DFT results

Formula; Space group; Functional; min. internuclear distance [Å]
In5N2P3; Cm; DFT-r2SCAN; 2.178
Ba5Bi2O2; C2/m; DFT-HSE06; 2.493